Computed values

PBEsol ΔSCF on r²SCAN+rVV10 geometries run on pristine wurtzite ZnO(101̄0), surface Zn atom (bonded to 3 O, and to N of the adsorbate; 0.1 Å above the adsorbate-free surface's top heavy atom; one of 2 alike) beside the adsorbed product of the step Zr(NMe2)4 → Zr(NMe2)3* + NMe2*, coverage 0.75 per nm² (remark: its lab check passed, but had no case like this; the product may have lower forms) finished: binding energy offset of the zinc 2p3/2 photoemission peak from the substrate's own peak = -0.02 eV